ordered Zr0.25Hf0.75N [Cmmm, #65], lattice parameters set to ZrTi3N4 values by revPBE => calculated bandgap energy 0.00 eV